First-principles data

When TlMg2InCl6 in #15 is calculated with r2SCAN+rVV10, the mean Bader basin volume (Tl) is 30.7 Å³, the mean Bader basin volume (Mg) is 6.2 Å³, the mean Bader basin volume (In) is 28.7 Å³ and the mean Bader basin volume (Cl) is 35.8 Å³.
We ran r2SCAN+rVV10 on K4La3CeS8 in #166 and found that its mean Bader charge (K) is 0.81 e, its mean Bader charge (La) is 1.92 e, its mean Bader charge (Ce) is 1.89 e and its mean Bader charge (S) is -1.36 e.